| formula | case | functional | remark | Zn 1s binding energy shift in the initial-state approximation, relative to the Zn mean in the pristine film [eV] | initial-state zinc 1s core-electron binding energy minus that of the same atom without the defect [eV] |
|---|---|---|---|---|---|
| low-density a-InGaZnO4 (ρ = 5.53 g/cm³) | Zn atom (with a share of the trapped electrons; neighbours O at 1.88 and 2.10 Å; nearest metal Ga at 2.50 Å; 1.52 Å from the defect) at an O vacancy (charge 0; the missing O was bonded to 2 In, 1 Ga and 1 Zn; nearest metals Zn at 1.5 Å, Ga at 1.6 Å, In at 2.3 Å, In at 2.6 Å and Zn at 3.8 Å) | r2SCAN meta-GGA | not checked against measurements; a learned potential made the glass; with the core hole its sign may differ | 1.26 | 0.21 |